r2SCAN+rVV10 gives tetragonal P42/nmc ZrO2 with Sc and Ta substituting 12.5% and 12.5% of the cations, respectively (stress-free, one quasi-random Zr24Sc4Ta4O64 cell) a density of 6.407 g/cm³ and an effective frequency of the polar lattice vibrations of 205 cm^-1.

r2SCAN gives Ge hopping between interstitial positions in anatase titanium(IV) oxide (path: the lowest for long-range travel, charge +4) (remark: not checked against measurements) a migration energy ΔEm of 1.34 eV, a pressure derivative of the migration barrier, dE_m/dP of -1.2 Å^3, a strain derivative of the migration barrier for biaxial strain in the (001) plane (tensile positive) of -9 meV/%, a lowest (signed) strain coefficient of the migration energy among orientations, under uniaxial tension along [100] of -44 meV/% and a max. dE_m/dε over orientations (uniaxial stress ∥ [100], tensile ε > 0) of 36 meV/%.

RPBE//rev-vdW-DF2 gives the splitting of surface-bound Mo(NH2)F into surface-bound Mo(NH2) and one fluorine adatom on the (001) face of beta-Mo2N terminated by molybdenum and nitrogen (remark: this method puts whole depositions too far uphill) an energy change of the surface reaction, each species adsorbed on its own of 0.80 eV.

PBEsol + transition-state theory with r2SCAN vibrations predicts that the Al self-interstitial in tetragonal HfAl3 (I4/mmm) (D022 structure) (remark: the same calculation in r2SCAN missed its lab check on diffusion in compounds) has a log₁₀(Dd / cm² s⁻¹) of the defect itself at 300 °C, perpendicular to the c axis of -11.8.